Computed values

| compound | method | valence band lineup (film measured from the substrate) [eV] | conduction band lineup (film measured from the substrate) [eV] |
|---|---|---|---|
| tetragonal ThOTe(001)/hexagonal MoSe2(0001) interface | r2SCAN+rVV10 with HSE06 band edges | -0.127 | -0.987 |
| rhombohedral IrF3(0001)/cubic BAs(110) interface | r2SCAN+rVV10 with HSE06 band edges | -0.855 | 0.621 |